First-principles data

Bi4Sb2Se3Te6 in P3m1, neutral V_Bi (site 1 of 4), 45-site supercell
functional: r2SCAN+D3(BJ)
remark: doubtful: the moment doesn't fit the electron count, so bands are partly filled on this k-mesh
net μ_spin per cell: 1.444 Bohr magnetons
maximum atom-resolved spin moment: 0.340 Bohr magnetons

Sb2SSeTe in C2/m
functional: LDA
theoretical band-gap energy: 0.0 eV